Relaxed structures from a DFT study of the aqueous equilibrium [Ba(NH3)(H2O)8]²⁺ ⇌ [Ba(NH3)(OH)(H2O)5]⁺ + 2 H2O + H⁺

They can include metastable forms and fragments. Learned potentials proposed many of the starting structures.

A dissolved species (1 Ba, 21 H, 1 N and 9 O atoms, charge +2, singlet), relaxed in B3LYP-D4 in a continuum of water:
32
pbc="F F F"
Ba -0.182 0.1 -0.06
N -2.507 -1.65 -0.083
H -2.784 -1.937 0.86
H -3.334 -1.219 -0.503
H -2.34 -2.514 -0.604
O -0.807 -0.519 2.706
O -2.378 1.689 0.782
O 1.91 0.468 -2.082
O 0.529 -1.975 -1.942
O 2.469 -0.773 0.804
O -1.518 0.564 -2.522
O -0.053 2.92 -0.853
O 1.025 2.161 1.627
O 0.466 -2.588 1.424
H -0.393 -1.403 2.638
H -0.361 -0.082 3.447
H -2.323 2.649 0.661
H -2.789 1.572 1.652
H 1.782 1.051 -2.847
H 2.831 0.609 -1.814
H 0.928 -2.814 -1.666
H 1.266 -1.444 -2.3
H 3.161 -0.916 0.139
H 2.926 -0.364 1.556
H -1.421 1.425 -2.957
H -1.462 -0.084 -3.24
H 0.516 3.206 -1.583
H 0.455 3.116 -0.043
H 1.973 2.166 1.832
H 0.592 2.439 2.45
H 1.397 -2.319 1.294
H 0.428 -3.536 1.229

A dissolved species (1 Ba, 19 H, 1 N and 8 O atoms, charge +2, singlet), relaxed in B3LYP-D4 in a continuum of water:
29
pbc="F F F"
Ba 0.066 -0.058 0.029
N -1.121 -2.016 1.855
H -1.099 -2.976 1.501
H -2.104 -1.807 2.046
H -0.654 -2.041 2.765
O -2.732 0.497 0.135
O -0.232 2.812 0.151
O -0.218 1.167 2.593
O 1.837 -0.333 -2.164
O -0.871 -2.278 -1.477
O 2.556 1.186 0.667
O 2.002 -1.993 0.807
O -1.189 0.958 -2.356
H -3.198 0.986 0.83
H -2.902 0.991 -0.683
H -1.028 3.263 -0.169
H 0.5 3.397 -0.098
H 0.332 1.038 3.38
H -0.127 2.108 2.368
H 2.719 -0.735 -2.172
H 1.729 0.058 -3.044
H -0.813 -2.304 -2.444
H -1.722 -2.696 -1.271
H 3.16 1.47 -0.037
H 2.621 1.88 1.341
H 1.834 -2.943 0.714
H 2.938 -1.884 0.58
H -1.324 0.415 -3.148
H -0.959 1.837 -2.697

A dissolved species (1 Ba, 17 H, 1 N and 7 O atoms, charge +2, singlet), relaxed in B3LYP-D4 in a continuum of water:
26
pbc="F F F"
Ba 0.072 0.019 0.077
N -1.874 -1.561 -1.403
H -1.972 -1.267 -2.378
H -1.637 -2.557 -1.432
H -2.811 -1.507 -0.996
O 0.428 1.934 2.121
O -0.264 2.091 -1.781
O 2.645 1.096 -0.407
O -2.464 1.187 0.552
O 1.374 -1.322 -2.017
O 1.867 -1.556 1.545
O -1.199 -1.377 2.161
H -3.201 1.15 -0.078
H -2.152 -1.319 2.328
H 0.719 2.843 1.948
H 3.055 1.141 -1.285
H 2.822 -1.635 1.399
H 0.997 -2.025 -2.567
H -1.115 2.422 -2.109
H 0.382 2.342 -2.459
H 2.333 -1.391 -2.142
H -2.568 2.039 1.004
H 0.81 1.713 2.985
H -0.932 -2.234 2.526
H 1.686 -2.088 2.335
H 2.998 1.862 0.072

A dissolved species (1 Ba, 15 H, 1 N and 6 O atoms, charge +2, singlet), relaxed in B3LYP-D4 in a continuum of water:
23
pbc="F F F"
Ba -0.022 0.145 -0.127
N -0.34 -0.342 2.702
H -0.345 0.512 3.267
H -1.214 -0.828 2.92
H 0.409 -0.927 3.083
O 2.663 0.397 0.551
O -2.076 1.981 0.204
O -2.392 -1.157 -0.776
O 0.613 -0.656 -2.723
O 0.688 -2.528 0.192
O 0.877 2.617 -1.03
H 1.77 2.796 -1.366
H -3.175 -0.74 -1.169
H 1.396 -0.361 -3.214
H -2.972 1.775 0.514
H 3.22 -0.302 0.929
H 0.512 -3.091 0.962
H -2.473 -2.099 -0.996
H 3.136 1.223 0.737
H 0.317 3.301 -1.43
H 0.368 -1.503 -3.128
H 0.991 -3.135 -0.501
H -1.953 2.922 0.4

A dissolved species with 12 outer waters (1 Ba, 43 H, 1 N and 20 O atoms, charge +2, singlet), relaxed in B3LYP-D4 in a continuum of water:
65
pbc="F F F"
Ba -0.404 0.062 0.24
N -1.631 -1.639 2.255
H -1.939 -2.542 1.887
H -2.465 -1.179 2.626
H -1.027 -1.839 3.054
O -3.28 -0.121 0.035
O -1.588 2.715 0.1
O -0.082 1.411 2.794
O 1.683 -0.028 -1.763
O -0.617 -2.573 -0.817
O 1.73 2.066 0.851
O 1.687 -1.203 1.717
O -1.248 0.63 -2.532
H -3.677 0.095 0.916
H -3.596 0.573 -0.58
H -2.299 2.688 -0.576
H -0.892 3.314 -0.252
H 0.133 0.76 3.5
H -0.899 1.888 3.046
H 2.642 -0.183 -1.611
H 1.609 0.792 -2.3
H -0.237 -2.62 -1.72
H -1.581 -2.772 -0.887
H 2.573 1.566 0.942
H 1.303 2.055 1.733
H 1.766 -2.126 1.367
H 2.547 -0.756 1.552
H -1.278 -0.134 -3.128
H -0.546 1.223 -2.893
O 0.739 3.88 -0.873
H 1.249 3.331 -0.224
H 1.074 4.785 -0.793
O 0.826 -0.737 4.267
H 1.225 -0.998 3.399
H 1.575 -0.602 4.865
O 3.889 0.345 1.082
H 4.18 -0.078 0.238
H 4.684 0.45 1.626
O 1.543 -3.68 0.576
H 2.198 -3.677 -0.156
H 0.699 -3.434 0.135
O 4.289 -0.868 -1.308
H 4.047 -1.819 -1.442
H 4.991 -0.672 -1.946
O -2.503 2.753 2.661
H -2.784 3.617 2.997
H -2.223 2.897 1.721
O 1.063 -2.351 -3
H 0.954 -2.299 -3.961
H 1.26 -1.428 -2.689
O -3.35 -2.752 -0.712
H -3.444 -1.794 -0.48
H -3.849 -2.868 -1.534
O -4.115 0.531 2.556
H -3.62 1.379 2.664
H -5.049 0.764 2.669
O 0.879 2.27 -3.069
H 1.169 2.69 -3.891
H 0.867 2.976 -2.375
O -3.473 1.975 -1.801
H -4.065 2.36 -2.463
H -2.749 1.516 -2.293
O 3.23 -3.362 -1.655
H 2.495 -3.129 -2.275
H 3.711 -4.093 -2.072

A dissolved species with 12 outer waters (1 Ba, 41 H, 1 N and 19 O atoms, charge +2, singlet), relaxed in B3LYP-D4 in a continuum of water:
62
pbc="F F F"
Ba -0.154 -0.006 -0.247
N -2.007 -1.831 -1.53
H -2.208 -1.58 -2.501
H -1.656 -2.791 -1.551
H -2.909 -1.848 -1.047
O -0.118 1.783 2.01
O -0.119 2.528 -1.542
O 2.511 1.218 -0.312
O -2.829 1.063 -0.201
O 1.201 -1.674 -2.014
O 1.602 -1.541 1.475
O -1.365 -1.313 2.003
H -3.521 0.361 -0.203
H -2.302 -1.167 2.269
H 0.453 2.543 1.763
H 2.901 1.325 -1.211
H 2.55 -1.419 1.244
H 0.931 -2.612 -1.874
H -1.025 2.826 -1.795
H 0.393 2.477 -2.388
H 2.179 -1.685 -2.088
H -2.94 1.514 0.667
H 0.292 1.32 2.769
H -1.225 -2.276 1.912
H 1.493 -1.176 2.379
H 2.373 2.125 0.029
O 0.511 -0.305 3.738
H 0.459 -0.516 4.682
H -0.281 -0.719 3.316
O -4.664 -0.981 0.131
H -4.552 -0.871 1.104
H -5.593 -0.767 -0.045
O -2.775 2.994 -2.109
H -3.17 3.808 -1.761
H -2.945 2.305 -1.419
O 4.076 -0.811 0.532
H 4.858 -0.614 1.07
H 3.636 0.058 0.345
O -0.011 -3.728 1.301
H 0.71 -3.063 1.421
H 0.194 -4.452 1.911
O 1.294 2.155 -3.849
H 1.512 2.951 -4.358
H 2.163 1.782 -3.569
O 3.982 -1.482 -2.113
H 4.593 -2.151 -2.456
H 4.194 -1.368 -1.155
O 0.224 -4.199 -1.409
H 0.151 -4.136 -0.426
H 0.795 -4.964 -1.574
O 3.631 1.118 -2.836
H 4.471 1.575 -2.992
H 3.857 0.162 -2.719
O -2.797 2.047 2.384
H -1.807 2.065 2.361
H -3.084 2.917 2.698
O -3.875 -0.455 2.713
H -4.273 -0.646 3.575
H -3.584 0.488 2.741
O 1.317 3.62 0.515
H 0.753 3.453 -0.279
H 1.528 4.565 0.515

A dissolved species (1 Ba, 16 H, 1 N and 7 O atoms, charge +1, singlet), relaxed in B3LYP-D4 in a continuum of water:
25
pbc="F F F"
Ba -0.021 0.043 0.108
N -1.62 -2.312 -0.525
H -2.391 -2.46 0.131
H -2.047 -2.26 -1.454
H -1.072 -3.177 -0.514
O -0.83 0.68 2.563
O 1.282 -2.033 1.527
O 2.594 0.942 0.702
O 1.4 -1.345 -1.927
O 0.524 1.858 -1.999
O -2.573 0.887 -0.777
O -0.288 2.82 1.27
H -0.459 0.576 3.449
H 0.997 -2.3 2.415
H 1.623 -2.846 1.122
H 3.36 0.358 0.811
H 2.963 1.783 0.391
H 1.496 -2.31 -1.943
H 2.24 -1.008 -2.274
H 0.303 2.798 -1.914
H 0.369 1.651 -2.934
H -3.379 0.413 -0.515
H -2.822 1.824 -0.758
H -0.552 2.085 1.935
H -1.095 3.331 1.11

A dissolved species (1 Ba, 14 H, 1 N and 6 O atoms, charge +1, singlet), relaxed in B3LYP-D4 in a continuum of water:
22
pbc="F F F"
Ba 0.281 -0.447 -0.102
N -0.837 -0.11 2.561
H -1.828 0.146 2.541
H -0.774 -0.949 3.144
H -0.364 0.632 3.083
O 2.366 1.199 -1.022
O 2.539 -0.628 1.604
O 0.661 -2.893 -0.617
O -2.449 -1.011 -0.583
O -0.408 0.645 -2.665
O -1.015 2.127 -0.22
H 3.311 1.045 -0.866
H -3.165 -0.386 -0.392
H 2.627 -1.334 2.263
H -1.172 2.139 -1.18
H 0.575 -3.792 -0.96
H 0.248 0.936 -3.318
H -2.85 -1.888 -0.478
H 2.331 1.761 -1.811
H 2.923 0.154 2.03
H -1.863 2.371 0.18
H -1.137 0.281 -3.191

A dissolved species (1 Ba, 16 H, 1 N and 7 O atoms, charge +1, singlet), relaxed in B3LYP-D4 in a continuum of water:
25
pbc="F F F"
Ba -0.006 0.06 0.106
N -1.531 -2.38 -0.388
H -1.96 -2.397 -1.317
H -0.959 -3.226 -0.326
H -2.298 -2.509 0.278
O -0.845 0.573 2.575
O 1.511 -1.919 1.46
O 2.588 1.067 0.592
O 1.319 -1.304 -2.003
O 0.463 1.975 -1.93
O -2.58 0.753 -0.846
O -0.459 2.781 1.342
H -0.489 0.48 3.47
H 1.224 -2.264 2.32
H 1.903 -2.681 1.007
H 3.337 0.526 0.888
H 2.989 1.841 0.167
H 1.327 -2.269 -2.089
H 2.169 -1.016 -2.369
H 0.286 1.816 -2.87
H 0.216 2.902 -1.787
H -3.371 0.263 -0.574
H -2.865 1.68 -0.884
H -0.669 2.011 1.987
H -1.3 3.237 1.194

A dissolved species with 12 outer waters (1 Ba, 40 H, 1 N and 19 O atoms, charge +1, singlet), relaxed in B3LYP-D4 in a continuum of water:
61
pbc="F F F"
Ba -0.553 -0.353 1.048
N -2.383 -2.564 0.617
H -1.914 -3.41 0.284
H -2.907 -2.838 1.451
H -3.081 -2.322 -0.091
O -0.471 0.702 3.477
O 0.524 -2.621 2.32
O 2.213 0.313 0.979
O 0.31 -1.931 -1.245
O -0.584 1.21 -1.355
O -3.173 0.636 0.938
O -0.527 3.135 2.514
H -1.131 0.6 4.177
H 1.34 -2.378 2.823
H 0.839 -3.249 1.635
H 2.751 -0.491 0.811
H 2.366 0.875 0.195
H 0.596 -2.799 -0.89
H 1.122 -1.571 -1.67
H -1.029 0.647 -2.031
H -0.991 2.105 -1.393
H -3.574 0.332 0.091
H -3.218 1.618 0.93
H -0.53 2.214 2.938
H -1.418 3.25 2.125
O 3.534 -2.042 0.1
H 3.406 -1.682 -0.812
H 4.488 -2.172 0.204
O 1.886 0.579 4.51
H 2.375 1.328 4.137
H 0.941 0.647 4.11
O 0.988 3.818 0.377
H 1.452 3.057 -0.014
H 0.523 3.476 1.186
O 2.063 1.665 -1.509
H 1.079 1.542 -1.59
H 2.305 2.378 -2.12
O 2.808 -1.799 3.63
H 3.421 -1.63 2.898
H 2.525 -0.895 3.942
O -1.297 3.855 -1.083
H -0.426 3.98 -0.619
H -1.34 4.527 -1.779
O -1.702 -0.847 -2.779
H -1.636 -1.014 -3.748
H -1.04 -1.43 -2.343
O -1.596 -1.24 -5.51
H -0.778 -0.904 -5.91
H -1.62 -2.178 -5.761
O 1.594 -3.985 0.138
H 1.863 -4.902 -0.018
H 2.42 -3.443 0.128
O -4.064 -0.486 -1.432
H -3.249 -0.629 -1.972
H -4.658 0.029 -1.998
O -2.955 3.391 1.025
H -3.666 4.035 1.165
H -2.478 3.679 0.208
O 2.692 -0.895 -2.225
H 2.992 -0.996 -3.14
H 2.57 0.075 -2.073

A dissolved species with 12 outer waters (1 Ba, 42 H, 1 N and 20 O atoms, charge +1, singlet), relaxed in B3LYP-D4 in a continuum of water:
64
pbc="F F F"
Ba -0.821 0.305 -0.101
N -3.282 0.329 -1.674
H -4.131 0.321 -1.104
H -3.353 1.145 -2.285
H -3.335 -0.49 -2.284
O -1.441 2.954 -0.029
O 0.105 -1.064 2.316
O -0.289 -1.887 -1.818
O -0.076 1.273 -2.629
O -2.461 -1.912 0.717
O 0.929 3.968 0.392
O 2.004 0.437 0.284
O -1.496 2.026 2.338
H -2.1 3.525 -0.445
H -0.667 -1.236 2.903
H 0.741 -0.504 2.809
H 0.636 -1.844 -2.173
H -0.372 -2.736 -1.326
H 0.854 1.198 -2.932
H -0.636 1.068 -3.413
H -1.98 -2.73 0.468
H -2.497 -1.926 1.698
H -0.004 3.624 0.173
H 1.028 3.779 1.348
H 2.461 1.181 -0.175
H 2.518 -0.382 0.095
H -1.6 2.552 1.469
H -0.709 2.417 2.772
O 2.291 -1.637 -2.685
H 2.458 -0.683 -2.846
H 2.712 -1.821 -1.816
O -1.765 0.632 -4.733
H -1.324 0.617 -5.596
H -1.915 -0.319 -4.501
O 2.131 0.72 2.965
H 2.997 0.483 3.327
H 2.213 0.649 1.976
O -2.314 -1.57 3.492
H -2.536 -2.173 4.217
H -2.791 -0.717 3.675
O -0.757 -3.993 -0.123
H 0.026 -3.913 0.477
H -0.863 -4.935 -0.321
O 0.956 3.157 3.133
H 1.175 3.671 3.924
H 1.484 2.323 3.19
O -3.479 0.856 3.69
H -2.761 1.371 3.228
H -3.555 1.251 4.571
O -2.137 -1.906 -3.81
H -1.441 -1.947 -3.103
H -1.929 -2.631 -4.417
O 3.197 -2.02 -0.096
H 4.103 -2.192 0.199
H 2.606 -2.56 0.489
O 1.339 -3.279 1.448
H 0.889 -2.485 1.853
H 1.635 -3.827 2.19
O 2.896 2.731 -0.912
H 2.163 3.239 -0.45
H 3.729 3.127 -0.618
O 2.659 1.12 -3.114
H 3.047 1.508 -3.912
H 2.836 1.759 -2.383
